| formula | symmetry | system | method | remark | interstitial sulfur binding energy [eV] |
|---|---|---|---|---|---|
| HfTaN2 | Pbcm | interstitial S | r2SCAN | with one N atom pushed out of its site, with the framework broken | -6.23 |
| Hf3C2O | C2/m | interstitial S | r2SCAN | with the framework broken | -0.02 |
| Zr4CuN2 | Cmcm | interstitial S | r2SCAN | with one N atom pushed out of its site, with the framework broken | 0.57 |